According to DFT-HSE06, a Mg atom occupying an In lattice site adjacent to an interstitial F atom (Mg_In–Fᵢ) in cubic indium oxide (charge -1, spin 1/2, on the In site with 6 O at a mean 2.18 Å, about C1 symmetry, nucleus: In with 5 O at 2.12 to 2.20 Å and 1 F at 2.13 Å, 3.11 Å from the atom with the most spin) (remark: a lower, rearranged state exists) has an indium-115 quadrupole coupling constant eQV_zz/h of 230 MHz, a η_Q of 0.16, a spin-up minus spin-down electron count in the atom's Voronoi cell of -0.002 electrons, an atomic s spin population ρ_s (PAW sphere) of -0.001 electrons and a N_p↑ − N_p↓ in the atom's PAW sphere of -0.001 electrons.